First-principles data

When the reaction N-H* + Ga(NMe2)3 → N-Ga(NMe2)2* + HNMe2 (first ligand exchange) on GaN(10-10) with Ga-NH<sub>2</sub> and N-H surface groups, one on each top Ga and N atom (0.99 nm² surface cell) is calculated with ωB97M-V//r2SCAN+rVV10 (remark: r2SCAN+rVV10 missed its lab check on barriers; the path ends above the lowest product, and the step's own rise may be far lower), the overall energy barrier including desorption (largest rise from any state to a later one) is 1.93 eV.
When the etch step *OH + *OH → *O + H2O(g) (H2O forming from OH and a neighbouring OH; once the site has reacted with 2 HF) on ZnO(10-10) (wurtzite, P6_3mc, clean surface) (1.34 nm² surface cell) is calculated with HSE06-D3(BJ)//r2SCAN+rVV10 (remark: not checked against measurements; a better way to the gas may need less; a higher saddle may lie on the way; includes a rearrangement after desorption; the initial surface may have a lower form), the overall energy barrier (largest increase from any state to a subsequent one, including desorption) is 2.23 eV.
When outdiffusion of atomic oxygen at the aluminum/rhodium-terminated RhAl(110) surface (1.3 O atoms/nm², from the most stable subsurface site within 2.15 Å of the surface to the most stable surface site) is calculated with r2SCAN+rVV10 on rescaled rev-vdW-DF2 geometries (remark: not checked against measurements), the effective barrier for the overall process, ZPE not included is 0.13 eV.
We ran BEEF-vdW on rescaled rev-vdW-DF2 geometries on sulfur ingress at the (111) face of palladium (S areal density 1.7 nm⁻², initial state: most stable surface site, final state: most stable subsurface site no deeper than 2.15 Å) (remark: not checked against measurements) and found that its effective barrier for the overall process, ZPE not included is 1.42 eV.
We ran rev-vdW-DF2//r2SCAN+rVV10 on the reaction Si-H* + Co(iPr-amd)2 → Si-Co(iPr-amd)* + HiPr-amd (ligand exchange on a hydrogen-ended surface; iPr-amd = N,N'-diisopropylacetamidinato) on Si(100)-(2×1):H, one H per surface dimer atom (1.18 nm² surface cell) (remark: not checked against measurements) and found that its overall energy barrier including desorption (largest rise from any state to a later one) is 1.38 eV.
When the etch step *Al + *OH + HI(g) → *Al-I + H2O(g) (HI turning OH into H2O) on α-Al<sub>2</sub>O<sub>3</sub>(1-102) hydroxylated to 4.1 terminal OH and 4.1 bridging OH per nm² (1.22 nm² surface cell) is calculated with rev-vdW-DF2//r2SCAN+rVV10 (remark: not checked against measurements; a better way to the gas may need less; no saddle was found), the overall energy barrier (largest increase from any state to a subsequent one, including desorption) is 1.33 eV.
We ran r2SCAN+rVV10 on rescaled rev-vdW-DF2 geometries on outward diffusion of N at the ferromagnetic Ni(111) surface (the most weakly bound atom of an adsorbed layer of 4.2 N atoms/nm² (2 per cell), with the others left on the surface, from its most stable site 2.15 to 4.3 Å deep to that up to 2.15 Å deep) (remark: not checked against measurements) and found that its effective barrier for the overall process, ZPE not included is 1.79 eV.
We ran HSE06-D3(BJ)//r2SCAN+rVV10 on the etch step (*O)3Si(OH) + H2O(g) + H2O(g) → (*O)2Si(OH)2 + *OH + H2O(g) (H2O breaking the Si-O back bond, with a second H2O as the proton's relay) on α-quartz SiO<sub>2</sub>(10-10) with 7.6 vicinal silanols per nm² (1.31 nm² surface cell) (remark: r2SCAN+rVV10 missed its lab check on barriers; a better way to the gas may need less; a lower path may exist) and found that its overall energy barrier (largest increase from any state to a subsequent one, including desorption) is 3.10 eV.
When boron outdiffusion at the rhodium (100) surface (1.7 B/nm², most stable site at 2.15–4.3 Å depth → most stable site at depth ≤ 2.15 Å) is calculated with r2SCAN+rVV10 on rescaled rev-vdW-DF2 geometries (remark: not checked against measurements), the effective barrier for the overall process, ZPE not included is 1.91 eV.
We ran BEEF-vdW on rescaled rev-vdW-DF2 geometries on near-surface P diffusion into the Si-terminated (112) slab of tetragonal WSi<sub>2</sub> (P areal density 1.2 nm⁻², initial state: most stable surface site, final state: most stable subsurface site no deeper than 2.15 Å) (remark: not checked against measurements; the saddle leads to a state with a displaced host atom) and found that its effective barrier for the overall process, ZPE not included is 4.76 eV.
When the ligand transfer F* + PCl3 → Cl* + PFCl2, which hands Cl to a top Ga atom (originally bonded to 3 F and 2 O) on fluorinated β-Ga2O3(010), with 11.6 F per nm² (1.37 nm² cell) is calculated with rev-vdW-DF2//r2SCAN+rVV10 (remark: r2SCAN+rVV10 missed its lab check on barriers; a more strongly bound state lies off this path; the surface is metastable, as it has a lower form), the overall barrier including desorption (largest rise from any state to a later one) is 0.52 eV.
We ran rev-vdW-DF2//r2SCAN+rVV10 on the etch step *TaF2 + *F → TaF3(g) (the Ta is an adatom, and takes F from the terrace) on Ta(110) with a terrace F density of 7.3 per nm² (1.23 nm² surface cell) (remark: not checked against measurements; a structure isn't fully relaxed) and found that its overall barrier including desorption (largest rise from any state to a later one) is 3.65 eV.
When the reaction O-H* + La(iPrCp)3 → O-La(iPrCp)2* + iPrCpH (first ligand exchange) on hydroxylated hexagonal La2O3(0001), with 10.0 OH per nm² (1.20 nm² cell) is calculated with HSE06-D3(BJ)//r2SCAN+rVV10 (remark: r2SCAN+rVV10 missed its lab check on barriers; a higher saddle may lie on the way), the overall energy barrier including desorption (largest rise from any state to a later one) is 1.33 eV.
We ran r2SCAN+rVV10 on rescaled rev-vdW-DF2 geometries on oxygen ingress at the (100) face of iridium (O areal density 1.7 nm⁻², initial state: most stable surface site, final state: most stable subsurface site no deeper than 2.15 Å) (remark: the same calculation in rev-vdW-DF2 missed its lab check; the real surface reconstructs, unlike this one) and found that its effective barrier for the overall process, ZPE not included is 3.41 eV.
We ran RPBE on rescaled rev-vdW-DF2 geometries on outward diffusion of O at the Al/Ir-terminated IrAl(110) surface (the most weakly bound atom of an adsorbed layer of 5.9 O atoms/nm² (3 per cell), with the others left on the surface, from its most stable site up to 2.15 Å deep to that on the surface) (remark: not checked against measurements; metastable, as a structure with another adatom moved lies lower; the saddle leads to a state with another adatom moved) and found that its effective barrier for the overall process, ZPE not included is 0.05 eV.
We ran r2SCAN+rVV10 on the reaction O-H* + SiH2(NHtBu)2 → O-SiH2(NHtBu)* + tBuNH2 (first ligand exchange) on hydroxylated m-HfO<sub>2</sub>(-111) (2.3 terminal OH nm⁻², 2.3 bridging OH nm⁻²) (1.31 nm² supercell) (remark: this method missed its lab check on barriers; a more strongly bound state lies off this path; the gas binds more strongly elsewhere, from where a barrier would be higher; the path ends above the lowest product, and the step's own rise may be far lower; the saddle may be that of another motion) and found that its overall energy barrier including desorption (largest rise from any state to a subsequent one) is 0.92 eV.
We ran RPBE on rescaled rev-vdW-DF2 geometries on phosphorus ingress at the (110) face of niobium (θ = 1.6 P atoms nm⁻², penetration from the preferred surface site to the preferred site 2.15–4.3 Å deep) (remark: not checked against measurements) and found that its effective barrier for the overall process, ZPE not included is 3.43 eV.
When inward diffusion of N at the Al-terminated NiAl(100) surface (the most weakly bound atom of an adsorbed layer of 10.6 N atoms/nm² (7 per cell), with the others left on the surface, from its most stable site on the surface to that up to 2.15 Å deep) is calculated with rev-vdW-DF2 (remark: not checked against measurements), the effective barrier for the overall process, ZPE not included is 5.61 eV, the zero-point energy correction to the barrier is -0.03 eV and the preexponential factor A at 300 °C is 7.5e+12 s⁻¹.
When fluorine ingress at the (111) face of molybdenum (5.8 at./nm² of adsorbed F (3 per simulation cell), weakest-bound atom migrating from the shallower (≤ 2.15 Å) to the deeper (2.15–4.3 Å) subsurface region, most stable site in each, others as surface spectators) is calculated with r2SCAN+rVV10 on rescaled rev-vdW-DF2 geometries (remark: not checked against measurements), the effective barrier for the overall process, ZPE not included is 0.29 eV.
When the ligand transfer Cl* + Hacnac → acnac* + HCl (acnac = 4-iminopent-2-en-2-olate), which hands acnac to a top Mg atom (originally bonded to 5 Cl) on MgCl<sub>2</sub> (10-14) (1.56 nm² surface cell) is calculated with ωB97M-V//r2SCAN+rVV10 (remark: r2SCAN+rVV10 missed its lab check on barriers; the product has a lower form), the overall barrier including desorption (largest rise from any state to a later one) is 2.13 eV.
When the ligand transfer F* + AlCl(CH3)2 → CH3* + AlFCl(CH3), which hands CH3 to a top In atom (originally bonded to 3 O and 3 F; already with 2 CH3 in place of as many F; already 2.7 Å from its original site) on fluorinated In<sub>2</sub>O<sub>3</sub>(111) surface of the bixbyite phase at a F coverage of 3.4 nm⁻² (1.78 nm² surface cell) is calculated with HSE06-D3(BJ)//r2SCAN+rVV10 (remark: r2SCAN+rVV10 missed its lab check on barriers; other bonds change too; the barrier may be largely the molecule's release from another site; the reagent may bind far more strongly at the surface's O), the overall barrier including desorption (largest rise from any state to a later one) is 2.49 eV.
When outward diffusion of N at the Al-terminated γ-TiAl(110) surface (indices of the four-atom cell, the most weakly bound atom of an adsorbed layer of 4.4 N atoms/nm² (3 per cell), with the others left on the surface, from its most stable site up to 2.15 Å deep to that on the surface) is calculated with RPBE on rescaled rev-vdW-DF2 geometries (remark: not checked against measurements; the shallow and deep sites lie at nearly one depth), the effective barrier for the overall process, ZPE not included is 1.68 eV.
When P diffusion into the Si-terminated ZrSi<sub>2</sub>(021) surface (setting with b > a > c, 1.6 P per nm², inward path from the most stable surface site to the most stable site up to 2.58 Å deep) is calculated with RPBE on rescaled rev-vdW-DF2 geometries (remark: not checked against measurements; the saddle leads to a state with a displaced host atom), the effective barrier for the overall process, ZPE not included is 3.97 eV.
When the ligand transfer F* + AlH(CH3)2 → H* + AlF(CH3)2, which hands H to a top Al atom (originally bonded to 5 F) on amorphous-state AlF<sub>3</sub> (1.39 nm² surface cell) is calculated with RPBE//r2SCAN+rVV10 (remark: r2SCAN+rVV10 missed its lab check on barriers; a higher saddle may lie on the way; a more strongly bound state lies off this path; one site of one small amorphous model; the barrier may be largely the molecule's release from another site), the overall barrier including desorption (largest rise from any state to a later one) is 0.80 eV.